DFT (r2SCAN) predicts that an O atom (of a hydroxyl; neighbours Zn at 2.13 Å (which has 4 O), In at 2.17 Å (5 O), In at 2.39 Å (5 O); H at 1.018 Å; 1.02 Å from the defect) at interstitial H (charge +1; as a hydroxyl; nearest metals In at 2.5 Å, Zn at 2.5 Å, In at 2.7 Å, In at 2.7 Å and Zn at 2.7 Å) in amorphous In-Ga-Zn oxide (In:Ga:Zn = 1:1:2) (remark: not checked against measurements; a learned potential made the glass; without the cell's charged background, about 0.2 eV higher per unit of positive charge; with the core hole its sign may differ) has an initial-state contribution to the O 1s binding energy shift from the average over O atoms in the defect-free film of 1.12 eV and an O 1s binding energy shift in the initial-state approximation, relative to the same atom without the defect of 1.52 eV. DFT (r2SCAN) gives CsCl-type NiAl(110) with 4.3 O atoms per nm², deposited at random and annealed (mean of 2 samples, 93 Å² surface cell) (remark: not checked against measurements) a share of surface-reflected electrons that conserve k∥ of 0.36 and a R_inter (fraction of electrons reflected into another band) of 0.11. rev-vdW-DF2 gives Hf in place of one Co atom 2.1 Å below the Al/Co-terminated CoAl(110) surface a signed vertical distance of Hf above the clean slab's top atoms of -1.67 Å, an off-site relaxation distance of hafnium of 0.47 Å, a minimum Hf–Co interatomic distance of 2.45 Å, a minimum Hf–Al interatomic distance of 2.65 Å, an atoms-in-molecules (AIM) charge of hafnium of 0.85 e and a maximal displacement magnitude among host atoms of 0.61 Å. DFT (PBEsol) predicts that Cl at the Σ19(331)[1-10] STGB in fcc Cu (one solute atom per 1.11 nm²) (remark: the same calculation in r2SCAN missed its lab check) has a min E_seg vs. substitutional solute in bulk Cu (E_seg < 0: segregation favored) of -0.91 eV. B2GP-PLYP-D3(BJ)//ωB97X-D3(BJ) gives the gas-phase dissociative electron attachment e⁻ + SiF3(dmae) → SiF2(dmae)⁻ (rearranged) + F (dmae: 2-dimethylaminoethoxo) (remark: not checked against measurements) a 0 K thermochemical limit for the reaction of 5.19 eV. r²SCAN+rVV10//rev-vdW-DF2 gives the reaction 7/6 Al(CH3)3(g) + TiI4(g) → TiAl(s) + 1/6 AlI3(g) + 7/2 CH3I(g) (remark: this method missed its lab check, putting depositions too far uphill) an electronic energy of reaction of 3.40 eV, a reaction free energy at 200 °C with each gas at 1 bar of 2.80 eV, a reaction free energy at 300 °C with each gas at 1 bar of 2.68 eV and a reaction free energy at 400 °C with each gas at 1 bar of 2.55 eV. harmonic transition-state theory on optB88-vdW//rev-vdW-DF2 predicts that the reaction NHN* → N2* + H* on Mo/N-terminated β-Mo2N(001) (remark: the same calculation in rev-vdW-DF2 missed its lab check on barriers) has a lg(k_fwd/s⁻¹) at 200 °C of 4.8, a lg(k_fwd/s⁻¹) at 300 °C of 6.3, a lg(k_fwd/s⁻¹) at 400 °C of 7.4 and a log10 of the reverse reaction rate per site in s⁻¹ at unit coverages and 300 °C of 2.9. PBEsol + Boltzmann transport predicts that MgIn3 in Pm-3m (remark: the same calculation in r2SCAN missed its lab check) has an electron mean free path λ at 295 K, from the ρλ product and the phonon-limited resistivity of 12.5 nm and a current-weighted electron mean free path at 295 K of 13.1 nm.